| Crystal | Symmetry | System | Method | Remark | Result |
|---|---|---|---|---|---|
| TiIrO4 (titanium iridium oxide) | #65 | - | r²SCAN | - | elongation of the equilibrium shape 1.14; flatness of the equilibrium shape 1.42; share of the equilibrium shape on its main form of face 35 %; mean surface energy of the equilibrium shape 1.391 J/m²; formation energy of a 5 nm particle -1.942 eV per atom; sphericity of the equilibrium shape 0.89 |
| Cr2Rh3 | I4/mmm | (107) surface | r2SCAN+rVV10 | - | surface energy 2.56 J/m² |
| Gd2Hf2O7 | Fd-3m | (211) surface | r2SCAN+rVV10 | - | surface energy 2.10 J/m² |
| Ni3B (nickel boride) | #62 | (120) facet, no spin | GGA-PBEsol | - | work function 4.90 eV |
| La2SnTe (lanthanum tin telluride) | #15 | - | r²SCAN | - | energy of the cheapest swap of two unlike atoms 0.16 eV |
| La2ZrS5 (lanthanum zirconium sulfide) | #62 | neutral vacant lanthanum site (Va_La) | r²SCAN | - | change of the net moment by a vacancy 0.00 μB |
| Zr2TiN | R-3m | - | r²SCAN | - | shear modulus 67 GPa; Young's modulus 173 GPa |
| Y3AlN (yttrium aluminum nitride) | #221 | - | r2SCAN+rVV10 | - | net magnetic moment 0.00 μB per atom |
| Cu6SnGe | Pmm2 | - | r²SCAN | - | bulk modulus 133 GPa |
| Mn-Co compound MnCo7 | #225 | neutral vacant manganese site (Va_Mn), Mn-rich | r²SCAN | - | formation energy 1.98 eV |
| η-Ta2N3 | - | dilute solid solution of oxygen | r²SCAN | - | heat of solution of O on N's site -3.84 eV; heat of solution of O on N's site at saturation -0.02 eV; change of volume by one atom of O on N's site 0.5 Å³ |
| Al2Mo3O12 | Pbcn | - | derived from HSE06, and from the study of self-trapping (r2SCAN, with the carrier's self-interaction removed), with any spin-orbit correction | - | calculated band gap, with any spin-orbit shift, less the depth of the self-trapped electron's level 3.35 eV |
| KZnAs (potassium zinc arsenide) | #194 | - | HSE | - | calculated least direct gap 1.16 eV; calculated band gap with spin-orbit coupling 1.06 eV |
| Ca3AlN3 | P63/m | neutral N vacancy | r²SCAN | unsure | change of the net moment by a vacancy 0.00 μB |
| RbAuS3 | C2/c | - | r²SCAN | - | density 4.41 g/cm³; energy above competing phases 23 meV/atom; cohesive energy 3.13 eV/atom |
| Ba3Fe2O6 (barium iron oxide) | #167 | - | r2SCAN+U | - | largest atomic moment 3.69 μB; magnetisation 0.00 T; lead of parallel spins over the best other order -158 meV per magnetic atom |